DFT results

crystal  symmetry  case  theory  result
SnS2  I41/amd  calcium on the tin site, substituted fraction x = 1/8  MACE-MPA-0 (machine-learned potential)  substitution energy -1.46 eV
Ti3In2  R-3m  -  PET-OMat-S (machine-learned potential)  formation energy -0.10 eV/atom